Calculations on Cu$_{3}$Se$_{2}$ (space group R32) (same cell size and shape as Pd$_{3}$Se$_{2}$) with DFT (PBEsol) (remark: doubtful) yield an electron-phonon resistivity at 300 K of 210.7 μΩ-cm.
Calculations on TaPd$_{2}$Zn (space group P4/mmm) with DFT (PBEsol) yield an electron-phonon resistivity at 300 K of 10.6 μΩ-cm.
Calculations on SrAuSi (space group Pmma) with DFT (PBEsol) yield an electron-phonon resistivity at 300 K of 20.4 μΩ-cm.
Calculations on Ca$_{2}$RuZn$_{3}$ (space group R$\bar{3}$m) with r2SCAN meta-GGA yield an electron-phonon resistivity at 300 K of 41.0 μΩ-cm.
With DFT (PBEsol), we obtain for Ta$_{2}$Ti$_{4}$CN$_{2}$ (space group C2) an electron-phonon resistivity at 300 K of 80.8 μΩ-cm.
Calculations on Pt$_{5}$PdGe$_{2}$Si (space group Amm2) with DFT (PBEsol) yield an electron-phonon resistivity at 300 K of 26.4 μΩ-cm.
With r2SCAN meta-GGA, we obtain for Ag3Al (space group Cmmm) (on the lattice of Zn3Al) an electron-phonon resistivity at 300 K of 4.2 μΩ-cm. In experiments on unstrained Ag3Al (P4332), the resistivity is 36.4 μΩ cm (298 K, printed as conductivity).
Calculations on HfAgIn (space group P6$_{3}$/mmc) (same cell size and shape as HfPdIn) with DFT (PBEsol) yield an electron-phonon resistivity at 300 K of 21.2 μΩ-cm.
Calculations on La$_{2}$CuAl$_{3}$ (space group Cm) with r2SCAN meta-GGA (remark: doubtful) yield an electron-phonon resistivity at 300 K of 67.9 μΩ-cm.
Calculations on WTi$_{3}$N$_{4}$ (space group Cmm2) with DFT (PBEsol) yield an electron-phonon resistivity at 300 K of 43.8 μΩ-cm.
With DFT (PBEsol), we obtain for Ta2V3Ge (space group R-3m) an electron-phonon resistivity at 300 K of 68.8 μΩ-cm.
Calculations on CaN$_{2}$ (space group I4/mmm) with r2SCAN meta-GGA yield an electron-phonon resistivity at 300 K of 15.5 μΩ-cm.
Calculations on ScIrCu$_{6}$ (space group Fm$\bar{3}$m) with r2SCAN meta-GGA yield an electron-phonon resistivity at 300 K of 49.1 μΩ-cm.
Calculations on TaNbTiN$_{3}$ (space group Amm2) with r2SCAN meta-GGA yield an electron-phonon resistivity at 300 K of 41.7 μΩ-cm.
Calculations on ScSb (space group P6$_{3}$/mmc) with DFT (PBEsol) yield an electron-phonon resistivity at 300 K of 17.9 μΩ-cm.
With DFT (PBEsol), we obtain for ScPd$_{2}$Cu (space group I4/mmm) an electron-phonon resistivity at 300 K of 7.3 μΩ-cm.
Calculations on Sc$_{2}$AlSi$_{2}$ (space group Immm) with r2SCAN meta-GGA yield an electron-phonon resistivity at 300 K of 19.3 μΩ-cm.
Calculations on Lu$_{2}$PtAg (space group P4/mmm) with r2SCAN meta-GGA yield an electron-phonon resistivity at 300 K of 16.8 μΩ-cm.
With r2SCAN meta-GGA, we obtain for TiZn$_{3}$ (space group P6$_{3}$/mmc) an electron-phonon resistivity at 300 K of 28.7 μΩ-cm.
With DFT (PBEsol), we obtain for Ti$_{4}$C$_{2}$SbTe (space group P$\bar{6}$m2) (same cell size and shape as Hf$_{4}$C$_{2}$SbTe) an electron-phonon resistivity at 300 K of 52.7 μΩ-cm.
With DFT (PBEsol), we obtain for Mo4Pt3Rh (space group Cmm2) an electron-phonon resistivity at 300 K of 13.5 μΩ-cm.
With DFT (PBEsol), we obtain for ScPt$_{2}$Ga$_{4}$ (space group R$\bar{3}$m) an electron-phonon resistivity at 300 K of 16.9 μΩ-cm.
With DFT (PBEsol), we obtain for Sc4AlGaN2 (space group P-6m2) (on the lattice of Sc4InGaN2) an electron-phonon resistivity at 300 K of 39.1 μΩ-cm.
With r2SCAN meta-GGA, we obtain for Y$_{2}$SbTe (space group R3m) an electron-phonon resistivity at 300 K of 63.1 μΩ-cm.